Simulation summary

CCCHCHCC* → CCHCHCC* + C* on Mo(321)
functional: harmonic transition-state theory on RPBE//rev-vdW-DF2
lg(k_fwd/s⁻¹) at 200 °C: 0.2
lg(k_fwd/s⁻¹) at 300 °C: 2.4
lg(k_fwd/s⁻¹) at 400 °C: 4.0
log10(k_rev/s⁻¹) at 300 °C, per site at unit coverages: 1.7

the reaction cyclo[C(CH(CH3)2)CHCH2C(CH3)CHCH]* → cymene* + H* on Ru(0001), cymene: p-cymene
functional: harmonic transition-state theory on optB88-vdW//rev-vdW-DF2
remark: the same calculation in rev-vdW-DF2 missed its lab check on barriers
lg(k_fwd/s⁻¹) at 200 °C: 9.6
lg(k_fwd/s⁻¹) at 300 °C: 10.3
lg(k_fwd/s⁻¹) at 400 °C: 10.8
log10(k_rev/s⁻¹) at 300 °C, per site at unit coverages: 3.6